First-principles data

RPBE ΔSCF on r2SCAN+rVV10 geometries gives a surface Co atom (bonded to 6 Si, and to C and Al of the adsorbate; level with the adsorbate-free surface's top heavy atom) beside intact adsorbed AlEt3 on clean CoSi2(111) with the surface stacking sequence Si/Co/Si (coverage = 0.91/nm2) (remark: its lab check passed, but had no case like this; its calibration, in a metal, may not carry over; at best metastable, as a reacted form is lower) a core-level Co 2p3/2 binding energy (from the Fermi level, calibrated to one measured line) of 778.49 eV.
r2SCAN ΔSCF on r2SCAN+rVV10 geometries gives a surface Co atom (bonded to 9 Co, and to F of the adsorbate; 0.1 Å above the adsorbate-free surface's top heavy atom; one of 4 alike) beside reacted XeF2 (split into Xe (with no bond to the surface) and 2 × F (on Co)) on bare (0001)-oriented cobalt surface (coverage = 1.19/nm2) (remark: its lab check passed, but had no case like this; its calibration, in a metal, may not carry over; other products may be lower; about the mean of a spin-split line) a core-level Co 2p3/2 binding energy (from the Fermi level, calibrated to one measured line) of 778.31 eV.
r2SCAN ΔSCF on r2SCAN+rVV10 geometries gives a Co atom (bonded to 7 C, and to 2 Ru of the surface) of intact adsorbed CoCp(CO)2 on (2×2)-O_hcp/Ru(0001) at θ_O = 0.25 (coverage = 0.99/nm2) (remark: its lab check passed, but had no case like this; its calibration, in a metal, may not carry over; less sure for a transition metal in a compound) a core-level Co 2p3/2 binding energy (from the Fermi level, calibrated to one measured line) of 779.18 eV.